First-principles data

## zirconium aluminum nitride Zr6AlN in R-3, No. 148
r2SCAN results
Zr 4d orbital occupancy per atom: 3.0
Zr 4d-band center vs. EF (occupied states): -1.52 eV
Al 3p orbital occupancy per atom: 2.5
Al 3p-band center vs. EF (occupied states): -1.96 eV
N 2p orbital occupancy per atom: 4.1
N 2p-band center vs. EF (occupied states): -4.99 eV

## intermetallic Ca2CuAu3Sn4 in P-4m2, No. 115
r2SCAN results
volume-normalised absorption cross-section of a small spherical particle in water over 400–700 nm: 18 μm²/μm³
volume-normalised absorption cross-section of a small spherical particle in water over 700–1350 nm: 7.3 μm²/μm³

## CaRh2GaSi in I4mm
r2SCAN results
average Bader volume of Ca: 13.3 Å³
average Bader volume of Rh: 20.8 Å³
average Bader volume of Ga: 16.9 Å³
average Bader volume of Si: 15.0 Å³

## intermetallic ZrTaRu in Cmcm, No. 63
r2SCAN results
Zr 4d orbital occupancy per atom: 2.9
Zr 4d-band center vs. EF (occupied states): -2.66 eV
Ta 5d orbital occupancy per atom: 4.0
Ta 5d-band center vs. EF (occupied states): -2.20 eV
Ru 4d orbital occupancy per atom: 7.3
Ru 4d-band center vs. EF (occupied states): -2.88 eV

## trifluorosulfonium tetrafluoroborate ((SF3)(BF4)) in Pnma, No. 62
r2SCAN+rVV10 results
average QTAIM charge of B: 2.52 e
average QTAIM charge of S: 2.85 e
average QTAIM charge of F: -0.77 e

## intermetallic V2Co3Pt in Cmmm, No. 65
r2SCAN results
mean atomic volume: 12 Å^3/atom

## intermetallic La3PtAg in C2/m, No. 12
r2SCAN results
nearest-neighbour spacing d(Ag–Ag): 2.86 Å
distance between the nearest lanthanum and platinum atoms: 2.90 Å
distance between the nearest lanthanum and silver atoms: 3.10 Å

## ordered Mg0.9375Zn0.0625O in P4/mmm, No. 123
r2SCAN results
Pugh's ratio B/G: 1.30
longitudinal sound velocity vL: 9.46 km/s
shear sound velocity: 5.83 km/s
mean sound velocity vm: 6.44 km/s
Debye temperature: 911 K
minimal lattice thermal conductivity (k_min): 2.7 W m⁻¹ K⁻¹

## CaFeSi4O10 in P4/ncc, No. 130
r2SCAN+U results
Fe 3d orbital occupancy per atom: 6.1
barycentre of the filled part of the Fe 3d band referenced to the valence band edge Ev: -3.22 eV
Si 3p orbital occupancy per atom: 0.9
barycentre of the filled part of the Si 3p band referenced to the valence band edge Ev: -6.42 eV
O 2p orbital occupancy per atom: 5.2
barycentre of the filled part of the O 2p band referenced to the valence band edge Ev: -4.43 eV

## intermetallic VMn2Rh in P4/mmm, No. 123
r2SCAN results
mean atomic volume: 14 Å^3/atom

## intermetallic BaAu2Zn5 in Immm, No. 71
r2SCAN results
D(EF) with spin-orbit interaction: 0.40 per eV per atom

## C15H12N4O4 in P-1, No. 2
r2SCAN+rVV10 results
C 2p orbital occupancy per atom: 2.6
barycentre of the filled part of the C 2p band referenced to the valence band edge Ev: -5.17 eV
H 1s orbital occupancy per atom: 0.6
barycentre of the filled part of the H 1s band referenced to the valence band edge Ev: -6.27 eV
O 2p orbital occupancy per atom: 4.7
barycentre of the filled part of the O 2p band referenced to the valence band edge Ev: -2.54 eV